Computed values

HSE06 (relaxed in HSE06) run on one N atom replacing one O atom in amorphous In-Ga-Zn oxide (In:Ga:Zn atomic ratio 2:3:1), oxygen position formerly bound to one gallium (1.87 Å) and two indium atoms (2.12, 2.14 Å) (remark: a learned potential made the glass; not checked against measurements, and a related check on crystals missed; one site in one model) finished: effective electron–electron correlation energy U = -0.22 eV
r2SCAN+rVV10 run on a free-standing (-101) film of 8 cation layers cut from monoclinic (P21/c) ZrO2, with 1 NH3 taken up on each face per 35 Å² cell (remark: not checked against measurements) finished: γ_surf (mean of both faces, relative to the crystal and free NH3 at 0 K) = 1.07 J/m2, excess energy over the bulk monoclinic (P21/c) polymorph and free NH3 molecules at 0 K = 294.4 meV per cation, ΔE per adsorbed NH3 with respect to the clean film (negative when adsorption is favored) = -1.297 eV
optB88-vdW//rev-vdW-DF2 run on reaction ScCpCl* → ScCl* + (Cp)* on Sc/Si-terminated ScSi(010) (axes c < a < b) (remark: this method puts whole depositions too far uphill; the program warned about an electronic state) finished: reaction energy E_rxn, non-interacting separate adsorbates = 0.98 eV
r2SCAN run on a-InGaZnO4 obtained at a quenching rate of 3 K ps⁻¹, O atom (bonded to 1 In and 3 Zn; 2.89 Å from the defect) at an O vacancy holding one H (charge -1; as H on metal; the missing O was bonded to 1 Ga and 3 Zn; nearest metals Zn at 2.0 Å, Ga at 2.0 Å, In at 2.1 Å, Zn at 2.8 Å and Ga at 2.9 Å) (remark: not checked against measurements; a learned potential made the glass; metals trap two of the electrons, and in HSE06 such forms are almost never as stable as charge +1; without the cell's charged background, about 0.2 eV higher per unit of positive charge; with the core hole its sign may differ) finished: initial-state contribution to the O 1s binding energy shift from the average over O atoms in the defect-free film = 0.15 eV, ΔEB(O 1s, initial state) with respect to the same site in the defect-free cell = 0.12 eV
dielectric-dependent range-separated hybrid r2SCAN run on Ti on Mo's site beside a vacancy of S in free-standing monolayer 2H-MoS2 (remark: such values missed their lab check) finished: charge-state transition level (1−/2−) referenced to the VBM = 2.31 eV, charge-state transition level (1−/2−) under the CBM = 0.44 eV, (-1/-2) charge transition level relative to the vacuum level = -4.35 eV
PBE0-D3(BJ) on r2SCAN+rVV10 geometries run on x = 1.75 composition of a-SiOₓ modeled by Si40O70, reaction Si-Si + H2O → Si-OH + H-Si of one molecule with one Si-Si bond, at one 2.35 Å bond picked for a low product and as typical, with the attacked Si bonded to 3 O and 1 Si, and the leaving Si to 3 O and 1 Si at angles of 102°, 103° and 132° to the bond (remark: the glass is a bond-switching model) finished: calculated electronic gap of the cell at k = 0 before the gas molecule enters = 6.37 eV, calculated Γ-point electronic gap of the cell in the initial state (molecule in place, not yet reacted) = 6.37 eV, calculated E_LUMO − E_HOMO at Γ for the TS cell = 6.42 eV, calculated HOMO–LUMO gap of the product cell at Γ = 6.44 eV
ωB97M-V//ωB97X-D3(BJ) run on gas-phase dissociation In(iPr-fmd)2⁺ → In(iPr-fmd) + iPr-fmd⁺ (rearranged), iPr-fmd: N,N'-diisopropylformamidinato (remark: not checked against measurements) finished: dissociation energy (T = 0 K) = 2.25 eV
ωB97X-D3(BJ) run on Al(CH3)Cl2···SiH2ClCH3 product complex formed by gas-phase ligand exchange between Al(CH3)2Cl and SiH2Cl2, in the singlet electronic state finished: entropy relative to the separated reactants at 298 K and 1 bar = -166.9 J/(mol K), r(Al–Cl) for the extra bond linking the two reactants = 2.45 Å, Mayer bond order (MBO) of the additional Al–Cl bond linking the reactants = 0.42, Hirshfeld partial charge summed over the first reactant's atoms = -0.02 e
HSE06 ΔSCF run on cation-terminated In0.5Ga0.5As(001) capped with Al2O3, O atom (bonded to 3 Al at 1.78 to 1.79 Å; 2.5 Å from the defect's centre; 5.7 Å into the amorphous Al2O3 from the interface) at an O vacancy (charge +2; 4.5 Å into the amorphous Al2O3 from the interface) in a stack (remark: atoms' shifts narrowly missed their lab check; one small model of the interface; the alloy is an ordered stand-in) finished: O 1s CLS vs. mean BE inside defect-free a-Al2O3 = 1.68 eV
r2SCAN+rVV10 run on non-crystalline SiO2, reaction Si-O + HF → Si-F + H-O of one molecule with one Si-O bond, at one typical 1.63 Å bond of the attacked SiO4 unit, leaving O shared by 2 Si with a bond angle of 128°, molecule adjacent prior to reaction (remark: a learned potential made the glass) finished: distance between the attacked Si and the leaving O = 1.63 Å, distance of the molecule's fluorine atom from the attacked silicon atom = 3.61 Å, separation of the migrating hydrogen from the molecule-derived fluorine = 0.94 Å, O(leaving)–H(transferred) distance = 3.84 Å
r2SCAN-D4//PBE0-D3(BJ) run on the gas-phase reaction SbH2(SH) → SbH + H2S (remark: not checked against measurements) finished: reaction enthalpy at 298 K = 128.9 kJ/mol
ωB97M-V//ωB97X-D3(BJ) run on loss of OH from CoCl2(OH) to give CoCl2 in the gas phase (remark: not checked against measurements) finished: 0 K bond dissociation energy = 1.72 eV
r2SCAN+rVV10//rev-vdW-DF2 run on atomic iodine overlayer on the molybdenum/nitrogen-terminated (001) facet of beta-phase Mo2N, cell cross-section 1.08 nm^2 (remark: not checked against measurements) finished: average formation energy per adsorbed species at 6.5 per square nanometre, relative to I2 in the gas phase = -2.34 eV
transition-state theory on r2SCAN+rVV10 run on clean Si(100)-p(2×2) with buckled dimers, (tert-butyl)phosphine adsorbed, simulation cell cross-section 1.18 nm² finished: activation energy for molecular desorption from the Arrhenius equation at 250 °C = 1.67 eV, log10 of the frequency factor for molecular desorption in s⁻¹ at 250 °C = 17.3, log10 of the molecular desorption rate constant in s⁻¹ at 150 °C = -2.6, log10 of the molecular desorption rate constant in s⁻¹ at 250 °C = 1.2, log10 of the molecular desorption rate constant in s⁻¹ at 350 °C = 3.7, log10 of the molecular desorption rate constant in s⁻¹ at 450 °C = 5.6
ωB97M-V/SMD//B3LYP-D4 run on third intermediate in the aqueous cleavage of the Si-O bond of Si(OH)F2-OSiH3 (a cluster model of SiO2) by HO2⁻ (keeping its O-O bond), 3 further explicit waters, etchant at 1 mol/L, associative path; at this point: adduct finished: Wiberg bond index of the Si–O bond to the leaving group = 0.32, partial charge on the central Si from IAO population analysis = 1.89 e, partial charge on the leaving oxygen from intrinsic atomic orbital analysis = -0.84 e
ωB97X-D3(BJ) run on homogeneous gas-phase silylation step HfF4 + SiH2Cl2 → Hf(SiHCl2)F3 + HF finished: ΔS‡(298 K, 1 bar) relative to separated reactants on the singlet surface = -149.9 J/(mol K), zero-point vibrational energy contribution to the enthalpy of activation from separated reactants along the singlet path = -0.8 kJ/mol